Within ωB97M-V/SMD//B3LYP-D4 with no outer waters, [Ti(H2PO4)2(OH)3(H2O)]⁻ dissolved in water (octahedral, singlet, ligand bound by 2 phosphoryl O, protonated at phosphoryl O ×4; ligand, in any protonation state: phosphate) is found to have an intrinsic atomic orbital partial charge on titanium of 1.49 e, a mean IAO partial charge per coordinated H2PO4 of -0.72 e, a mean q_IAO per OH ligand of -0.38 e, an IAO charge on the water ligand of 0.08 e and an intrinsic atomic orbital (IAO) charge of the most positive hydrogen of 0.436 e. aqueous [Ti(C2H4NO2)(OH)(H2O)3]²⁺ (distorted octahedral, singlet, ligand bound by 1 O on N and 1 carbonyl O, protonated at amide N; ligand, in any protonation state: acetohydroxamate) was studied in ωB97M-V/SMD//B3LYP-D4 with no outer waters, where its intrinsic atomic orbital partial charge on titanium equals 1.52 e, its intrinsic atomic orbital charge on the acetohydroxamate ligand equals -0.10 e, its average intrinsic atomic orbital (IAO) charge per coordinated water molecule equals 0.25 e, its sum of IAO atomic charges over the OH ligand equals -0.17 e and its intrinsic atomic orbital (IAO) charge of the most positive hydrogen equals 0.459 e. [TiO(C6H5O3)(OH)3]²⁻ in aqueous solution (distorted octahedral, singlet, ligand bound by 1 carbonyl O and 1 phenolic O; ligand, in any protonation state: maltolate) was studied in ωB97M-V/SMD//B3LYP-D4 with no outer waters, where its intrinsic atomic orbital partial charge on titanium equals 1.34 e, its intrinsic atomic orbital charge on the maltolate ligand equals -0.64 e, its mean q_IAO per OH ligand equals -0.61 e, its IAO-derived charge on the oxo (=O) ligand equals -0.86 e and its intrinsic atomic orbital (IAO) charge of the most positive hydrogen equals 0.365 e. Within ωB97M-V/SMD//B3LYP-D4 with no outer waters, aqueous [TiO(C2H4O2)(OH)2]²⁻ (distorted square pyramidal, singlet, ligand bound by 2 alcohol O; ligand, in any protonation state: ethylene glycol) is found to have an intrinsic atomic orbital partial charge on titanium of 1.36 e, an intrinsic atomic orbital charge on the ethylene glycol ligand of -1.24 e, a mean q_IAO per OH ligand of -0.60 e, an IAO-derived charge on the oxo (=O) ligand of -0.92 e and an intrinsic atomic orbital (IAO) charge of the most positive hydrogen of 0.372 e.